Calculated properties

We ran SOGGA on a Nb-for-Zr substitution (Nb_Zr) (next to 12 Zr) in MgZr3 [P4/mmm, #123] (1 of 27 replaced) and found that its substitutional energy is 0.48 eV. We ran MACE-MPA-0 (machine-learned potential) on a Sb-for-Se substitution (Sb_Se) (site 3 of 3) in K2Se3Te [P2_1/c, #14] (1 of 12 replaced) and found that its substitutional energy is 0.34 eV. When a Mn-for-Ti substitution (Mn_Ti) (6-fold site) in AlN2Ti3 [P6_3/mmc, #194] (1 of 24 replaced) is calculated with GGA-PBEsol, the substitutional energy is 3.67 eV. We ran r²SCAN+rVV10 on a Ni-for-Ge substitution (Ni_Ge) in hexagonal GeSb4Te7 (1 of 4 replaced) and found that its substitutional energy is 0.29 eV. When an In-for-Ge substitution (In_Ge) in Cu2GeS3 [Cmc2_1, #36] (1 of 6 replaced) is calculated with r²SCAN, the substitutional energy is -0.63 eV. When a Ga-for-Sn substitution (Ga_Sn) (next to 3 S and 3 Te) in Pb4S3Sn2Te3 [P3m1, #156] (1 of 6 replaced) is calculated with HSE (remark: doubtful: it includes the strain energy of another functional's geometry), the substitutional energy is 0.51 eV. When a Rh-for-Sn substitution (Rh_Sn) in rock-salt SeSn (1 of 27 replaced) is calculated with DFT-LDA (remark: doubtful: it includes the strain energy of another functional's geometry), the substitutional energy is 2.51 eV. When a Sn-for-Ga substitution (Sn_Ga) in Ag4AuGa [Amm2, #38] (1 of 6 replaced) is calculated with BEEF-vdW (remark: doubtful: it includes the strain energy of another functional's geometry), the substitutional energy is 0.15 eV. When a Ni-for-Fe substitution (Ni_Fe) in FePtSc2 [Fm-3m, #225] (1 of 8 replaced) is calculated with vdW-DF2 (remark: doubtful: the run may have ended in a false, metastable or unconverged electronic or spin state), the substitutional energy is -0.94 eV. We ran optB88-vdW on a Sr-for-K substitution (Sr_K) in Ag2KRb3Sb2 [Pm, #6] (1 of 4 replaced) (remark: doubtful: it includes the strain energy of another functional's geometry) and found that its substitutional energy is 0.24 eV. We ran HSE on an Al-for-Ga substitution (Al_Ga) (site 1 of 3) in Ga4InLa2Pd3 [C222, #21] (1 of 12 replaced) (remark: doubtful: it includes the strain energy of another functional's geometry) and found that its substitutional energy is -0.14 eV. We ran r²SCAN on an Al-for-Co substitution (Al_Co) in AuCo4Zr [F-43m, #216] (1 of 16 replaced) and found that its substitutional energy is -0.84 eV.